First-principles data

* Bi2O4Sr in C2/m, uniaxial strain ε = +2% along [001]: rVV10 lowest optical phonon at the zone centre (negative if imaginary) 36.21 cm⁻¹
* MoN4NbTi2 in P-6m2: DFT (r2SCAN) resistivity at 300 K 74.2 μΩ cm